First-principles data

When a C atom (bonded to 3 H and N; one of 6 alike) of intact adsorbed SiH(NMe2)3 on bare cubic TaN(100), distorted (coverage 0.65 per nm²) is calculated with r²SCAN on r²SCAN+rVV10 geometries (remark: the thin slab distorts; the surface is metastable, as it has a lower form), the Bader charge of C (ground state) is 0.55 e and the range of the initial-state C 1s shifts over the like atoms (highest less lowest) is 0.24 eV.
We ran hybrid DFT (HSE06) on Al on a lattice site in Ge (defect charge -1, -43m point symmetry, lattice constant taken from experiment) and found that its mean distance from Al to 4 Ge neighbours (for the defect's Al, 64-site cell, one k-point) is 2.441 Å.
When a Si atom (bonded to 1 O at 1.68 Å and 3 Si at 2.33 to 2.44 Å; bonded to the added O; 0.9 Å into the Si from the interface) at a Si dangling bond (backed by three Si, a model of the Pb1 centre) with added O (charge +1; 0.5 Å into the Si from the interface) in a stack of Si4O5N2 on Si(001) is calculated with r²SCAN ΔSCF on HSE06 geometries (remark: atoms' shifts narrowly missed their lab check; one small model of the interface; the frozen core made Si's shifts 12% too large in test molecules), the core-level Si 2p binding-energy shift (relative to the mean line inside the Si without the defect) is 1.48 eV.
When F on O's site in amorphous InGaZnO4 of low density (5.53 g/cm³) is calculated with DFT (r2SCAN) (remark: a learned potential made the glass; not checked against measurements; a lower hop is often missed; one hop doesn't show how mobile it is; the sites that gave a value needn't be typical), the standard deviation over sites of the lowest single-hop barrier (charge +1, F moves to another place) is 0.51 eV.